Calculated properties

When the calcium copper oxide Ca3Cu8O11 (space group #10) (temperature: 300) is calculated with PET-OMat, anharmonic (SCPH), on a structure that the potential relaxed and DFT didn't, the lattice anharmonicity σ at 300 K (SCPH with a machine-learned force field, zero-point effects omitted) is 0.28.